DFT results

| Crystal | Method | Remark | Result |
|---|---|---|---|
| 4H-SiC channel with a Ca0.5Si0.5O1.29N0.14 dielectric | r²SCAN with hybrid band edges | a learned potential made the glass; this method failed a lab check: barrier for electrons | CBO (barrier for electrons) 1.475 eV |
| IrSi (011)/SrO (100) stack | r²SCAN+rVV10 with HSE06 band edges | this method failed a lab check: a barrier's change between two metals on one substrate | electron injection barrier 1.38 eV; hole injection barrier 3.39 eV |